Calculated properties

Task: estimate the DFT-r2SCAN result for B4Fe3 (Immm).
Answer: nearest neighbours (B–B) 1.72 Å and nearest neighbours (Fe–B) 2.07 Å

Q: What does r2SCAN+rVV10 give for BiInZr (P4/nmm)?
A: The nearest neighbours (Zr–Bi) is 3.02 Å and the nearest neighbours (In–In) is 3.21 Å.

Q: What does DFT-r2SCAN give for AlAuCaGa (C2/m)?
A: The nearest neighbours (Au–Al) is 2.63 Å, the nearest neighbours (Ga–Al) is 2.67 Å and the nearest neighbours (Ca–Au) is 2.98 Å.

Q: What does DFT-r2SCAN give for O14P4Sn3Zn (P2_1/c)?
A: The nearest neighbours (P–O) is 1.50 Å, the nearest neighbours (Zn–O) is 1.87 Å and the nearest neighbours (Sn–O) is 2.08 Å.

Q: What does DFT-r2SCAN give for Zr6WGa2 (P-62m)?
A: The nearest neighbours (Zr–W) is 2.72 Å and the nearest neighbours (Zr–Ga) is 2.85 Å.

Task: estimate the DFT-r2SCAN result for GaRh2Ta (I4/mmm).
Answer: nearest neighbours (Rh–Ga) 2.71 Å and nearest neighbours (Rh–Ta) 2.71 Å

Q: What does DFT-r2SCAN give for Cu4Pd2Pt3 (C2/m)?
A: The nearest neighbours (Pd–Cu) is 2.61 Å, the nearest neighbours (Pt–Pt) is 2.62 Å and the nearest neighbours (Pt–Cu) is 2.63 Å.

Task: estimate the DFT-r2SCAN result for Hf2TiNi2Pd2As4 (Pm).
Answer: nearest neighbours (Ni–As) 2.35 Å, nearest neighbours (Pd–As) 2.49 Å, nearest neighbours (Ti–As) 2.55 Å and nearest neighbours (Hf–As) 2.73 Å

Q: What does r2SCAN+rVV10 give for CeBr3 (cerium bromide) (Cmcm)?
A: The nearest neighbours (Ce–Br) is 2.94 Å.

Q: What does DFT-r2SCAN give for In24Sn5 (I-43m)?
A: The nearest neighbours (Sn–Sn) is 3.05 Å and the nearest neighbours (In–In) is 3.18 Å.

Task: estimate the r2SCAN+U+rVV10 result for Cs2I4Ti (Fmmm).
Answer: nearest neighbours (Ti–I) 2.91 Å and nearest neighbours (Cs–I) 3.79 Å

Q: What does DFT-r2SCAN give for Nb2Pd5Pt5 (C2/m)?
A: The nearest neighbours (Nb–Pt) is 2.72 Å, the nearest neighbours (Pt–Pt) is 2.72 Å, the nearest neighbours (Nb–Pd) is 2.74 Å and the nearest neighbours (Pd–Pt) is 2.76 Å.